| crystal | symmetry | theory | result |
|---|---|---|---|
| triclinic Y11Nb3O24 | P1 | r²SCAN | electron effective mass along a direction 4° from [10−1] 7.2 m0; me* at 4° from b 14 m0 |
| rhombohedral Na4U3RuN8 | R-3m | r²SCAN | electron mass m* in the basal (ab) plane 1.8 m0; me*[001] 6.7 m0 |
| Ba2ZnS3 | Pnma | r²SCAN+rVV10 | effective mass of electrons along the crystallographic b axis 0.30 m0; electron effective mass along [100] 0.58 m0; me*[001] 0.85 m0 |
| orthorhombic In4SeS3 | Pmn21 | r²SCAN+rVV10 | electron effective mass along [100] 0.30 m0; effective mass of electrons along the crystallographic b axis 0.46 m0; me*[001] 0.97 m0 |
| triclinic C6H12N2O7Te | P-1 | r²SCAN+rVV10 | effective mass mn* for electrons 15° away from the a axis 1.1 m0; me* at 15° from b 1.6 m0 |
| monoclinic TiV2Cl6 | C2/m | r²SCAN+U+rVV10 | effective mass of electrons along the crystallographic b axis 12 m0 |
| rhombohedral K2W(O2)4 | R-3c | r²SCAN | electron mass m* in the basal (ab) plane 24 m0; me*[001] 43 m0 |
| triclinic C24H24FeN6O2Se2 | P-1 | r²SCAN+rVV10 | electron effective mass along a direction 18° from [1−10] 2.1 m0; electron effective mass along a direction 15° from [101] 6.2 m0; electron effective mass along a direction 3° from [11−1] 15 m0 |
| rhombohedral NaSbTeSe | R3m | r²SCAN+rVV10 | electron mass m* in the basal (ab) plane 0.14 m0; me*[001] 1.1 m0 |
| monoclinic PbFe2Cl8 | C2/m | r²SCAN+U+rVV10 | me*[001] 12 m0; effective mass of electrons along the crystallographic b axis 15 m0 |
| orthorhombic TlCaZrF7 | Cmcm | r²SCAN | electron effective mass along [100] 0.87 m0; me*[001] 1.2 m0; effective mass of electrons along the crystallographic b axis 2.8 m0 |
| orthorhombic VO (vanadium(II) oxide) | Pmmn | r²SCAN+U | effective mass of electrons along the crystallographic b axis 0.28 m0; electron effective mass along [100] 3.7 m0; me*[001] 5.2 m0 |
| orthorhombic AmICl | Pnma | r²SCAN+rVV10 | effective mass of electrons along the crystallographic b axis 0.47 m0; electron effective mass along [100] 0.50 m0; me*[001] 0.55 m0 |
| monoclinic Ag2TeSe2S | Cc | r²SCAN+rVV10 | me* at 15° from the (100) plane normal 0.28 m0; effective mass of electrons along the crystallographic b axis 0.38 m0; electron effective mass in a direction tilted 15 degrees from the c axis 1.1 m0 |
| trigonal K3NaFe2O8 | P-3m1 | r²SCAN+U | electron mass m* in the basal (ab) plane 4.2 m0; me*[001] 13 m0 |
| triclinic KMn(SeO4)2 | P-1 | r²SCAN | electron effective mass along a direction 3° from [1−10] 10 m0 |